Calculated properties

Crystal	Symmetry	System	experimental value	Functional	Remark	Result
monoclinic ZnSr$_4$N$_3$	P2/m, No. 10	ISPIN = 1	-	r2SCAN meta-GGA	-	ΔE$_f$ -0.67 eV/atom
monoclinic TiLa$_3$O$_6$	P2$_1$/m, No. 11	-	-	r2SCAN+U	-	calculated direct gap E$_g$^dir 1.30 eV
rhombohedral CaCO$_3$	R3m, No. 160	-	CaCO3 (calcite, R-3c): shear modulus 32 GPa (isotropic polycrystal average), Young's modulus 85 GPa	r2SCAN meta-GGA	-	modulus of rigidity (G) 36 GPa; Young's modulus E 91 GPa
tetragonal SnCo$_2$Sc	I4/mmm, No. 139	double counting: fixed, bands: pbesol, kelvin: 600	-	PBEsol+DMFT at 600 K with a fixed double counting, paramagnetic	-	E$_g$ (DMFT, paramagnetic) 0.0 eV; m*/m$_{band}$ (DMFT) 1.88; DMFT electronic specific heat coefficient per formula unit 31.3 mJ/(mol K²); largest dynamically screened local magnetic moment along a single axis in the paramagnetic phase (DMFT) 0.50 μB; largest single-axis instantaneous local moment from dynamical mean-field theory 1.43 μB
tetragonal XeBr$_2$	P4/m, No. 83	-	-	r2SCAN+rVV10	-	ΔE$_f$ -0.03 eV/atom
(100)-oriented cubic Rb$_2$FrAs surface	Fm-3m, No. 225	-	-	r2SCAN meta-GGA	may be polar	surface formation energy 0.39 J/m^2
(01-13)-oriented trigonal VTaC surface	P3m1, No. 156	-	-	r2SCAN meta-GGA	-	surface formation energy 3.03 J/m^2
triclinic GeMoSe$_5$	P-1, No. 2	-	-	r2SCAN+rVV10	-	ρ 5.04 g/cm³; energy above the lowest-energy combination of other phases 21 meV per atom; energy of cohesion 3.80 eV/atom
monoclinic PtOF$_2$	C2/m, No. 12	-	-	r2SCAN+rVV10	-	ΔE$_f$ -1.13 eV/atom
Mn2WAl	Fm-3m	-	-	r2SCAN meta-GGA	-	modulus of rigidity (G) 79 GPa; Young's modulus E 203 GPa
hexagonal TiNi$_2$SiO$_6$	P6$_3$22, No. 182	-	-	r2SCAN+U	-	average volume per atom 9.9 Å3/atom
monoclinic Bi$_4$TeS$_5$	C2/m, No. 12	-	-	G0W0@r2SCAN (with r2SCAN's spin-orbit coupling added)	-	calculated min. direct gap (G0W0, incl. SOC) 0.42 eV; calculated offset of the smallest direct gap above the band gap in G0W0 with SOC 0.03 eV
Ni3InP5	P2/m	-	-	r2SCAN+rVV10	-	ρ 5.62 g/cm³; energy above the lowest-energy combination of other phases 109 meV per atom; energy of cohesion 4.24 eV/atom; DOS at the Fermi level 0.22 per eV per atom
tetragonal Zr$_2$N	I4$_1$/amd, No. 141	ISPIN = 1	-	r2SCAN meta-GGA	-	average volume per atom 16.4 Å3/atom
monoclinic In$_2$B	C2, No. 5	-	-	r2SCAN meta-GGA	-	average volume per atom 21.7 Å3/atom
orthorhombic SnCaBa	Pnma, No. 62	-	-	r2SCAN meta-GGA	-	ΔE$_f$ -0.82 eV/atom